| Formula | Symmetry | Functional | Mean atomic volume [A^3/atom] |
|---|---|---|---|
| Pb2ZrO5 | P21/c | r2SCAN+rVV10 | 14.8 |
| In2AlN2 | P-4 | r²SCAN | 15.4 |
| orthorhombic CuLa₄O₁₁Ti₂ | Amm2, #38 | HSE | 14.7 |
| tetragonal Cl₃MoO | P4̄2₁m, #113 | HSE | 28.3 |